DFT results

We ran PBE0-D3(BJ)/SMD//B3LYP-D4 on NH<sub>3</sub> attack on a Ti(OH)<sub>3</sub>-OTi(OH)<sub>3</sub> cluster representing TiO<sub>2</sub> with Ti–O bond rupture in aqueous medium (3 further explicit waters, etchant at 1 mol/L, a path on which the metal first binds the new group) (remark: this method missed its lab check; B3LYP-D4 and ωB97M-V disagree, so the saddle may be misplaced; the metal has fewer neighbors than in many solids, so may react far more easily than its film; the metal may hold too few waters; ωB97M-V's barriers on metals are below measured ones; forms with a further bridge, which can be much lower, were left out) and found that its log10(k<sub>Eyring</sub>/s⁻¹) per bond at 25 °C with 1 mol/L etchant is 0.4.
When Fe on Zn's site in zinc-blende ZnSe in F-43m (net spin 5 μB at charge +1 and 4 μB at charge 0) is calculated with hybrid DFT (HSE06), the configuration coordinate displacement ΔQ for the +1/0 transition is 1.80 amu^½ Å and the largest atom displacement on changing charge state, +1/0 is 0.06 angstrom.
When the band of the O-H stretch of weakly hydrogen-bonded OH bonded to Si (the lower in wavenumber of 2 such; one mode per cell) at the reacting site before the step Ga-O-H* + HfCl4 → Ga-O-HfCl3* + HCl (earlier: GaMe3 binds at O-H and loses Me as CH4, then H2O replaces the grafted group's Me with OH, releasing CH4 (twice)) on alpha-cristobalite SiO<sub>2</sub> (101) surface carrying 4.9 × 10¹⁴ single silanols/cm² (1.6 nm² cell) is calculated with r2SCAN+rVV10 (remark: such values missed their lab check in r2SCAN+rVV10; rough for a hydrogen-bonded group), the anharmonic wavenumber ν̃_anh (Morse approximation) is 3530 cm-1.
When an In atom (bonded to 5 O; 3.78 Å from the defect) at an O vacancy with one H 3.4 Å away (charge -1; as H on metal; the missing O was bonded to 1 In, 1 Ga and 2 Zn; the metals nearest to the vacant site are In at 1.4 Å, In at 2.1 Å, In at 2.1 Å, Zn at 3.0 Å and Ga at 3.4 Å) in amorphous 4:2:3 indium-gallium-zinc oxide is calculated with LAK on r2SCAN geometries (remark: such values missed their lab check, which had only other elements; a learned potential made the glass; metals trap two of the electrons, and in HSE06 such forms are almost never as stable as charge +1), the C_Q (e²qQ/h) of ¹¹⁵In is -182 MHz.
When C<sub>2</sub>H<sub>4</sub> adsorbed on the clean Ni(111) surface (coverage 1.20 per nm², intact) is calculated with RPBE, the shortest C-Ni bond length between adsorbate and surface is 2.00 angstrom.
We ran rev-vdW-DF2 on CpH on Al-terminated Ni<sub>2</sub>Al<sub>3</sub>(10-11) and found that its change in zero-point vibrational energy (ZPVE) upon adsorption is 0.02 eV, its q<sub>Bader</sub>(ads) is -1.46 e, its ΔΦ<sub>ads</sub> at an area of 1.21 nm² per adsorbate is -0.24 eV and its highest harmonic vibrational frequency of the adsorbate is 3095 cm-1.
We ran one-shot HSE06 on r2SCAN+rVV10 orbitals and geometries on a substrate-free ZrO<sub>2</sub> film 8 cation layers thick, cut parallel to the (112) plane of the tetragonal P42/nmc crystal (indexed on a 3.6 × 3.6 × 5.2 Å cell, with 1 × (3 O replaced by 2 N) on each face per 37 Å² cell) (remark: not checked against measurements; the bare film is only metastable; it may have no barrier to the lower form; only metastable) and found that its E<sub>sub</sub> per 2 N replacing 3 O (bare film reference, NH<sub>3</sub> source, H<sub>2</sub>O by-product, negative if favorable) is 3.954 eV and its change in ionization potential relative to the bare film (from the bulk VBM, averaged over both surfaces) is -1.06 eV.
When Si–N bond cleavage in Si(CH<sub>3</sub>)<sub>3</sub>-NHSiH<sub>3</sub> (a cluster model of SiCN) by aqueous F⁻ in the presence of NH<sub>4</sub>⁺ (3 further explicit waters, etchant at 1 mol/L, its parts already together, associative path) is calculated with LC-ωPBE-D3(BJ)/SMD//B3LYP-D4 (remark: this method missed its lab check; in ωB97M-V/SMD it lies below a neighboring minimum, so is no barrier from that side), the Gibbs energy at 25 °C of the second transition state, where the silicon–nitrogen bond breaks, referenced to infinitely separated reactants is 40.0 kJ/mol.
When a surface Al atom (bonded to 6 Ru and 4 Al, and to Mg of the adsorbate; 0.1 Å below the adsorbate-free surface's top heavy atom; one of 2 alike) beside intact adsorbed MgCp2 on bare RuAl(110) (coverage 1.00 per nm²) is calculated with RPBE ΔSCF on r2SCAN+rVV10 geometries (remark: its lab check passed, but had no case like this; partly dissociated, with a bond stretched by over 18%; at best metastable, as a reacted form is lower), the binding energy offset of the aluminum 2p3/2 photoemission peak from the substrate's own peak is 0.24 eV.
We ran TASK on r2SCAN+rVV10 geometries on (001)-oriented polar orthorhombic HfO<sub>2</sub> (space group Pca2_1) between short-circuited (110)-oriented tungsten electrodes (8 cation planes thick, bcc W strained to fit the film, abrupt single-domain model, polarization counted from cubic fluorite, with 1 O added for each outermost cation at its top interface, polarized away from the top interface) (remark: not checked against measurements) and found that its E<sub>z</sub> in the film (+z along the out-of-plane polarization) is 0.7 MV/cm.
When the Ga–La complex (GaAl–LaAl) in α-Al<sub>2</sub>O<sub>3</sub> in R-3c (charge -1, spin 1/2, about C1 symmetry, nucleus: O with 3 Al at 1.81 to 1.92 Å and 1 Ga at 1.98 Å, 1.98 Å from the atom with the most spin) is calculated with hybrid DFT (HSE06) (remark: this charge is never the stable one), the ¹⁷O HFC principal value A<sub>ii</sub> (lowest in magnitude) is -147 MHz, the principal component of A(¹⁷O) with the second-largest magnitude is -147 MHz, the principal component of A(¹⁷O) with the largest absolute value is -199 MHz and the core-polarization contribution to the ¹⁷O isotropic hyperfine coupling constant is 11.7 MHz.
We ran DFT (r2SCAN) on Fe on Ga's site next to Hf on Ga's site in beta-Ga2O3 in C2/m (in its lowest form at each charge) (remark: not checked against measurements) and found that its (0/+1) thermodynamic transition level above the valence band edge is 2.60 eV, its linear pressure coefficient of ε(+1/0) − E<sub>VBM</sub> is 15 meV/GPa and its ∂(E<sub>CBM</sub> − ε(+1/0))/∂P is 30 meV/GPa.
We ran r2SCAN+rVV10 on the etch step *AsH + HI(g) → I (on 1 Ga) + *AsH-H (HI splitting its H-I bond) on GaAs(110) with OH singly bound to each top Ga and H singly bound to each top As (1.35 nm² cell) (remark: the saddle covers only a later part of the step; the surface is metastable, as it has a lower form) and found that its r(As-H) at the TS, bond formed is 2.63 angstrom, its r(I-H) at the TS, bond broken is 1.67 angstrom and its minimum possible magnitude of the TS imaginary frequency is 218 cm-1.
We ran DFT (r2SCAN) on interstitial W in monoclinic HfO2 in P21/c (net spin 0 μB at charge 0 and 1 μB at charge -1) (remark: the spin is unsure; a lower electronic state was found; such energies were too low in their lab check) and found that its optical ionization energy (vertical) for electron detrapping from charge -1 is 1.34 eV.
When Se on the O site (SeO) in rhombohedral FOY is calculated with DD-RSH-CAM (remark: a further charge may be stable; the carriers may be the host's own; a charge may not be stable), the lowest thermodynamically stable charge state is -4 e.
We ran r2SCAN+rVV10 on a surface Ru atom (bonded to 9 Ru, and to Hf of the adsorbate; 0.1 Å above the adsorbate-free surface's top heavy atom) beside intact adsorbed Hf(MeCp)2Me(OMe) on adsorbate-free Ru(0001) (coverage 0.63 per nm²) (remark: partly dissociated, with a bond stretched by over 18%; at best metastable, as a reacted form is lower) and found that its smallest bond length d(Ru–Ru) is 2.61 angstrom, its largest bond length d(Ru–Ru) is 2.74 angstrom and its Ru–Hf bond length to the adsorbate is 3.51 angstrom.
When the cleavage of the Zr–O bond by aqueous OH⁻ in the Zr(OH)<sub>2</sub>F-OZr(OH)<sub>3</sub> cluster model of ZrO<sub>2</sub> (3 further explicit waters, etchant at 1 mol/L, hydrolysis) is calculated with PBE0-D3(BJ)/SMD//B3LYP-D4 (remark: this method missed its lab check; the metal has fewer neighbors than in many solids, so may react far more easily than its film; the metal may hold too few waters; ωB97M-V's barriers on metals are below measured ones; forms with a further bridge, which can be much lower, were left out), the ΔG‡(25 °C, largest rise from reactants or any earlier minimum) is 45.3 kJ/mol.
When an O atom (bonded to 2 In and 1 Ga; to 4 In without the defect; 3.55 Å from the defect) at interstitial H (charge -1; as a hydroxyl; nearest metals In at 2.4 Å, In at 2.5 Å, In at 2.5 Å, In at 2.6 Å and Ga at 3.0 Å) in amorphous In-Ga oxide (In:Ga = 2:1) is calculated with LAK on r2SCAN geometries (remark: such values missed their lab check; a learned potential made the glass; metals trap two of the electrons, and in HSE06 such forms are almost never as stable as charge +1; includes a lasting rearrangement of the glass), the C_Q (e²qQ/h) of ¹⁷O is 4.10 MHz.
When an ordered monolayer of the carboxylic acid C12H25NO2 (R-COOH → RCOO* + ½ H2, R = 11-aminoundecyl) on bare W(110) substrate (3.54 molecules per nm², 1 per cell) is calculated with rev-vdW-DF2 (remark: this kind of calculation missed its lab check; such changes were mostly too negative; a carboxylate has bent over, and binds through its carbon too), the work function shift ΔΦ on coating is -2.01 eV.
We ran r2SCAN with HSE06 band edges on the Mn interstitial (Mn<sub>i</sub>) in orthorhombic O<sub>3</sub>PbZr (remark: a lower state may be missing; such peaks were too low in GaN) and found that its peak emission energy E<sub>em</sub> for hole capture at charge +2 (if radiative) is 1.94 eV.
We ran LAK on r2SCAN geometries on an In atom (bonded to 5 O and 1 H; to 5 O without the defect; 2.00 Å from the defect) at an O vacancy with one H 2.1 Å away (charge -1; as H on metal; the missing O was bonded to 2 In and 2 Zn; the metals nearest to the vacant site are In at 1.4 Å, Zn at 2.2 Å, Zn at 2.6 Å, Zn at 2.7 Å and In at 2.7 Å) in amorphous In-Ga-Zn oxide (In:Ga:Zn = 5:1:6) (remark: such values missed their lab check, which had only other elements; a learned potential made the glass; the structure isn't a minimum in HSE06; it may ionize in a larger cell; metals trap two of the electrons, and in HSE06 such forms are almost never as stable as charge +1; the sign means little, as η is near 1) and found that its C_Q (e²qQ/h) of ¹¹⁵In is -104 MHz.
When polar orthorhombic (Pca21) Hf<sub>0.5</sub>Zr<sub>0.5</sub>O<sub>2</sub> with Sc on 12.5% of the cation sites and compensating vacancies on 3.12% of the O sites (clamped to the polar phase's (111) plane at +2% biaxial strain, in its own lowest orientation, one quasi-random Hf14Zr14Sc4O62 cell) is calculated with r2SCAN+rVV10 (remark: the best-oriented polar phase is strongly distorted), the O effective coordination number is 3.3 and the mean bond length around O is 2.140 angstrom.
We ran rev-vdW-DF2 on (CH<sub>3</sub>)<sub>3</sub>CNH<sub>2</sub> on acac-precovered Mo(110) (2.3 acac/nm²) (1.75 nm² cell, acac: acetylacetonate) (remark: the layer has a lower arrangement that the search missed) and found that its q<sub>Bader</sub>(ads) is 0.04 e, its ΔΦ<sub>ads</sub> is -0.33 eV and its highest harmonic vibrational frequency of the adsorbate is 3327 cm-1.
We ran PBEsol on rescaled r2SCAN geometries on an isolated 1.14 nm thick (110) slab of Si<sub>2</sub>W in I4/mmm (5 atomic layers, with 5.6 F atoms/nm² adsorbed in an ordered layer on the top face, 300 K, current along [1-10]) (remark: not checked against measurements; functionals differ widely on its moments) and found that its G<sub>ball</sub>/W (ΔE<sub>F</sub> = -0.2 eV) is 4.99 G₀/nm, its G<sub>ball</sub>/W (ΔE<sub>F</sub> = -0.1 eV) is 6.27 G₀/nm, its G<sub>ball</sub>/W (ΔE<sub>F</sub> = +0.1 eV) is 5.71 G₀/nm and its G<sub>ball</sub>/W (ΔE<sub>F</sub> = +0.2 eV) is 6.16 G₀/nm.